Computed values

H in vacancy-containing Pd (c_vac = 1000 ppm, T = 150 °C) by PBE with harmonic transition-state theory and trapping => log10 of the apparent D in m²/s -9.870
deuterium in rhodium containing 1000 ppm iridium at 175 °C by PBE with harmonic transition-state theory and trapping => log10 of the apparent D in m²/s -11.66
H in Cu–50 ppm Ti at 168 °C and −1.5 GPa by PBE with harmonic transition-state theory and trapping (remark: positive pressure is hydrostatic tension) => log10 of the apparent D in m²/s -10.58, log10 of the permeability in mol/(m s Pa^½) -16.45